Crystal & System & Theory & Remark & ΔE$_{mix}$ vs. isostructural 2D GaS and 2D GaTe [meV/atom] \\
\hline
Ga$_{6}$TeS$_{5}$ & 2D form & PBE+D3 & doubtful: it includes the strain energy of another functional's geometry & 13.65 \\
Ga$_{4}$TeS$_{3}$ & 2D form & DFT (r2SCAN) & - & 36.93 \\